Simulation summary

AlH(CH₃)₂ adsorbed on (110)-oriented, Al/Ni-terminated NiAl after prior adsorption of 7.5 CH₃ per nm², lateral cell area: 0.94 nm²; rev-vdW-DF2 (remark: the layer rearranges into a lower form than its reference; an adsorbed state may be short-lived); nearest surface Ni distance from adsorbate Al 2.56 angstrom; nearest-neighbor distance from adsorbate Al to surface Al 2.87 angstrom; nearest surface Ni distance from adsorbate H 1.54 angstrom; longest Al–C bond in the adsorbed species 2.02 angstrom; adsorbate Al–H bond length 1.85 angstrom